DFT results

a free-standing (110) film of 8 cation layers cut from polar orthorhombic (Pca21) HfO2, polar axis c, 1×2 cell, bare
functional: r2SCAN+rVV10
remark: not checked against measurements; the k-mesh can miss a band edge
electron affinity measured from the bulk EC to the mean of the two surface vacuum levels: 1.24 eV